Calculated properties

compound	symmetry	method	result
BaZnNpN3	P21/m	DFT (r2SCAN)	largest atomic moment 1.86 μB; magnetisation 0.00 T; lead of parallel spins over the best other order -0.2 meV per magnetic atom
CoRe2O8	C2/m	r2SCAN+rVV10	calculated least direct gap 1.56 eV
Sr3SeCl4	R-3m	DFT (PBE)	calculated least direct gap 3.62 eV
monoclinic NaSi2BO6	C2, no. 5	DFT (r2SCAN)	electronic permittivity by r2SCAN 2.38